Calculated properties

Within HSE06, triclinic thallium lead tin fluoride (Tl2PbSnF6) (space group P1) is found to have a calculated band-gap energy of 3.65 eV.